| compound | symmetry | system | method | remark | result |
|---|---|---|---|---|---|
| hexagonal epsilon-niobium nitride | - | under an applied pressure of 1.5 GPa | PBEsol+DMFT | - | largest long-lived d-shell local moment in the paramagnetic state 0.122 μB; largest instantaneous d-shell moment m_inst 1.593 μB; quasiparticle mass enhancement 1.125 |
| Ta6Mo | I4/mmm | - | PBEsol+DMFT | - | largest long-lived d-shell local moment in the paramagnetic state 0.099 μB; largest instantaneous d-shell moment m_inst 1.724 μB; quasiparticle mass enhancement 1.015 |
| AgMnTiS4 | Imma | - | PBEsol+DMFT | - | largest long-lived d-shell local moment in the paramagnetic state 3.836 μB; largest instantaneous d-shell moment m_inst 3.968 μB |
| Fe4Co3Ni | I4/mmm | - | PBEsol+DMFT | - | largest long-lived d-shell local moment in the paramagnetic state 2.304 μB; largest instantaneous d-shell moment m_inst 2.609 μB |
| Mn5Ga2Ge | I-4m2 | biaxially strained by -2% in the (001) plane | PBEsol+DMFT | not the ground state | largest long-lived d-shell local moment in the paramagnetic state 2.098 μB; largest instantaneous d-shell moment m_inst 2.716 μB |
| TiTe3Se | Ama2 | constrained to the HfTe3Se lattice | PBEsol+DMFT | - | largest long-lived d-shell local moment in the paramagnetic state 0.122 μB; largest instantaneous d-shell moment m_inst 1.565 μB; quasiparticle mass enhancement 1.117 |
| Mn3SnN | Cmcm | - | PBEsol+DMFT | - | largest long-lived d-shell local moment in the paramagnetic state 2.721 μB; largest instantaneous d-shell moment m_inst 3.096 μB |
| HfMnPt2 | P4/mmm | - | PBEsol+DMFT | - | largest long-lived d-shell local moment in the paramagnetic state 2.978 μB; largest instantaneous d-shell moment m_inst 3.267 μB |
| CrNi2AuN | P4/mmm | - | PBEsol+DMFT | not the ground state | largest long-lived d-shell local moment in the paramagnetic state 2.787 μB; largest instantaneous d-shell moment m_inst 3.161 μB |
| Zr4CrN5 | R-3m | under uniaxial strain of +3.6% in the [0001] direction, other dimensions fixed | PBEsol+DMFT | - | largest long-lived d-shell local moment in the paramagnetic state 2.292 μB; largest instantaneous d-shell moment m_inst 2.678 μB |
| Ru2CoPt4Cu | P4/mmm | -1.5% biaxial strain in (001), no Poisson relaxation | PBEsol+DMFT | - | largest long-lived d-shell local moment in the paramagnetic state 1.182 μB; largest instantaneous d-shell moment m_inst 1.768 μB; quasiparticle mass enhancement 1.905 |
| AlB2-type niobium diboride | - | - | PBEsol+DMFT | - | largest long-lived d-shell local moment in the paramagnetic state 0.081 μB; largest instantaneous d-shell moment m_inst 1.678 μB; quasiparticle mass enhancement 1.062 |
| CsTlRuBr6 | F-43m | - | PBEsol+DMFT | - | largest long-lived d-shell local moment in the paramagnetic state 1.747 μB; largest instantaneous d-shell moment m_inst 2.144 μB |
| CoV2S6 | C2/m | - | PBEsol+DMFT | - | largest long-lived d-shell local moment in the paramagnetic state 0.371 μB; largest instantaneous d-shell moment m_inst 1.794 μB; quasiparticle mass enhancement 1.323 |
| NiSe2 (nickel diselenide) | P-3m1 | - | PBEsol+DMFT | - | largest long-lived d-shell local moment in the paramagnetic state 0.061 μB; largest instantaneous d-shell moment m_inst 0.994 μB; quasiparticle mass enhancement 1.111 |
| Ni5GaP | P4/mmm | biaxially strained by -0.8% in the (100) plane | PBEsol+DMFT | - | largest long-lived d-shell local moment in the paramagnetic state 0.033 μB; largest instantaneous d-shell moment m_inst 0.992 μB; quasiparticle mass enhancement 1.321 |
| FeCoAl | P3m1 | - | PBEsol+DMFT | - | largest long-lived d-shell local moment in the paramagnetic state 2.350 μB; largest instantaneous d-shell moment m_inst 2.624 μB |
| Nb2SnReSe8 | Cm | under uniaxial strain of +2.25% in the [010] direction | PBEsol+DMFT | - | largest long-lived d-shell local moment in the paramagnetic state 0.168 μB; largest instantaneous d-shell moment m_inst 1.707 μB; quasiparticle mass enhancement 1.094 |
| Mn2PtPdNi2 | P4/mmm | under an applied pressure of 6 GPa | PBEsol+DMFT | - | largest long-lived d-shell local moment in the paramagnetic state 3.627 μB; largest instantaneous d-shell moment m_inst 3.765 μB |
| C14H20CuF12N2O2 | P2/c | under an applied pressure of 1.5 GPa | PBEsol+DMFT | - | largest long-lived d-shell local moment in the paramagnetic state 0.769 μB; largest instantaneous d-shell moment m_inst 0.894 μB |
| CoPtCu6 | P-6m2 | on the lattice of CoPtNi6 | PBEsol+DMFT | - | largest long-lived d-shell local moment in the paramagnetic state 1.291 μB; largest instantaneous d-shell moment m_inst 1.680 μB; quasiparticle mass enhancement 3.177 |
| Sc3HfCo4 | Pmmm | biaxially strained by -1.5% in the (001) plane | PBEsol+DMFT | - | largest long-lived d-shell local moment in the paramagnetic state 0.261 μB; largest instantaneous d-shell moment m_inst 1.419 μB; quasiparticle mass enhancement 1.488 |
| MoOs3 | Pmmn | - | PBEsol+DMFT | - | largest long-lived d-shell local moment in the paramagnetic state 0.083 μB; largest instantaneous d-shell moment m_inst 1.743 μB; quasiparticle mass enhancement 1.019 |
| Ag2CoSnS4 | I-4 | - | PBEsol+DMFT | - | largest long-lived d-shell local moment in the paramagnetic state 2.776 μB; largest instantaneous d-shell moment m_inst 2.831 μB |
| Ta3WTi2C6 | P-3m1 | under uniaxial strain of +0.5% in the [11-20] direction | PBEsol+DMFT | - | largest long-lived d-shell local moment in the paramagnetic state 0.059 μB; largest instantaneous d-shell moment m_inst 1.508 μB; quasiparticle mass enhancement 1.030 |
| Zr2CoNiPb2 | P-4m2 | - | PBEsol+DMFT | - | largest long-lived d-shell local moment in the paramagnetic state 0.641 μB; largest instantaneous d-shell moment m_inst 1.476 μB; quasiparticle mass enhancement 1.503 |
| Co3Ni | I4/mmm | under uniaxial strain of -1% in the [110] direction | PBEsol+DMFT | - | largest long-lived d-shell local moment in the paramagnetic state 0.943 μB; largest instantaneous d-shell moment m_inst 1.656 μB; quasiparticle mass enhancement 2.506 |
| Hf5Ni3 | P4/mmm | - | PBEsol+DMFT | - | largest long-lived d-shell local moment in the paramagnetic state 0.128 μB; largest instantaneous d-shell moment m_inst 1.049 μB; quasiparticle mass enhancement 1.130 |
| MnNiAg6 | I4/mmm | under an applied pressure of 12 GPa | PBEsol+DMFT | - | largest long-lived d-shell local moment in the paramagnetic state 3.756 μB; largest instantaneous d-shell moment m_inst 3.829 μB |
| RuAgPtNiAl4 | Pmmm | - | PBEsol+DMFT | - | largest long-lived d-shell local moment in the paramagnetic state 0.062 μB; largest instantaneous d-shell moment m_inst 1.346 μB; quasiparticle mass enhancement 1.085 |
| FeC6Sn2N6 | P-3 | - | PBEsol+DMFT | - | largest long-lived d-shell local moment in the paramagnetic state 0.000 μB; largest instantaneous d-shell moment m_inst 1.439 μB |
| NbCu4 | R-3m | - | PBEsol+DMFT | - | largest long-lived d-shell local moment in the paramagnetic state 0.132 μB; largest instantaneous d-shell moment m_inst 1.738 μB; quasiparticle mass enhancement 1.047 |